{"formula": "ordered Mg₀.₇₅Cd₀.₂₅Te", "sg": "#215", "case": "Hf at the Cd position, ordered phase of the alloy", "xc": "DD-RSH-CAM", "remark": "spin-orbit coupling matters here, and is left out; less sure for a partly filled d or f shell", "(2+/1+) double donor level above the valence band [eV]": 1.62, "(2+/1+) double donor level below the conduction band [eV]": 1.74, "(1+/0) donor level above the valence band [eV]": 2.58, "(1+/0) donor level below the conduction band [eV]": 0.77}
{"formula": "α-quartz SiO2", "sg": "P3221", "case": "Zr on Si's site next to interstitial O, net spin 0 μB at charge 0 and 1 μB at charge -1", "xc": "DFT (r2SCAN)", "remark": "this method missed its lab check", "(0/1−) acceptor level above the valence band [eV]": 2.66, "(0/1−) acceptor level below the conduction band [eV]": 3.95}
{"formula": "Ag_Mo defect in a free-standing 2H-MoTe₂ monolayer", "xc": "r2SCAN+rVV10", "remark": "such values missed their lab check", "(1−/2−) double acceptor level above the valence band [eV]": 1.49, "(1−/2−) double acceptor level below the conduction band [eV]": -0.32, "charge-state transition energy E(-1/-2) on the absolute vacuum scale [eV]": -3.59}
{"formula": "wurtzite AlN", "sg": "#186", "case": "Na at the Al position", "xc": "DD-RSH-CAM", "(1+/0) donor level above the valence band [eV]": 1.58, "(1+/0) donor level below the conduction band [eV]": 4.82, "(0/1−) acceptor level above the valence band [eV]": 2.05, "(0/1−) acceptor level below the conduction band [eV]": 4.35}
{"formula": "A-La₂O₃", "case": "Ge at the La position, net spin moment: 0 μB for charge -1, 1 μB for charge -2", "xc": "HISS", "remark": "one charge is never the lowest (negative U); this method missed its lab check", "(1−/2−) double acceptor level above the valence band [eV]": 5.45, "(1−/2−) double acceptor level below the conduction band [eV]": 0.44}
{"formula": "WO3", "sg": "P21/c", "case": "interstitial Fe", "xc": "r2SCAN with HSE06 band edges", "remark": "a lower state may be missing; less sure for a partly filled d or f shell; an unsure finite-size correction; a charge may not be stable; the host's gap is unsure", "(5+/4+) transition level above the valence band [eV]": 0.80, "(5+/4+) transition level below the conduction band [eV]": 2.30}
{"formula": "4H-SiC", "sg": "#186", "case": "Mg at the Si position neighboring C on the Si site, on two quasi-cubic Si lattice sites, total spin moment 1 μB in the -1 charge state and 0 μB in the -2 charge state", "xc": "HISS", "remark": "this method missed its lab check", "(1−/2−) double acceptor level above the valence band [eV]": 1.86, "(1−/2−) double acceptor level below the conduction band [eV]": 1.82}
{"formula": "ordered Hf₀.₅Zr₀.₅O₂", "sg": "#7", "case": "Ta at the Hf position neighboring La at the Zr position, ordered alloy, lowest-energy configuration for each charge state", "xc": "DFT (r2SCAN)", "remark": "not checked against measurements", "(0/1−) acceptor level above the valence band [eV]": 4.06, "rate of change with pressure of ET − EV for the (0/-1) level [meV/GPa]": 12, "linear pressure coefficient of E_CBM − ε(0/-1) [meV/GPa]": 1}